Computed values

Ge (Fd3̄m), Ag_Ge at the perfect screw dislocation, Burgers vector 1/2⟨110⟩, line along ⟨110⟩, core structure: glide set, reconstructed with a double period, one defect per 16.1 Å of line by r²SCAN => shortest interatomic distance from Ag in the bulk crystal (charge state -1) 2.46 Å, q_Löwdin(Ag), bulk, defect charge -1 0.73 e
bare TiN(100), one impact of a neutral 25 eV Xe atom, incident along the normal, on a line that passes 1.08 Å from N at the top and 1.12 Å from Ti 0.2 Å below the top, slab at 0 K, at the moment of the greatest force on the projectile by r2SCAN+rVV10 on r2SCAN geometries (remark: not checked against measurements; one trajectory, not a mean) => system potential energy measured from that of the unperturbed target and the free projectile 10.70 eV